r²SCAN gives Ta2Nb3Mo4 in P-3m1 an interband ε2 (0.5 eV) of 95, an interband ε2 (0.75 eV) of 41, an interband ε2 (1 eV) of 33, an interband ε2 (1.25 eV) of 29, an interband ε2 (1.5 eV) of 25 and an interband ε2 (2 eV) of 25.
r²SCAN gives Ta2Nb2Mn in I4/mmm an interband ε2 (0.5 eV) of 56, an interband ε2 (0.75 eV) of 46, an interband ε2 (1 eV) of 38, an interband ε2 (1.25 eV) of 31, an interband ε2 (1.5 eV) of 30 and an interband ε2 (2 eV) of 28.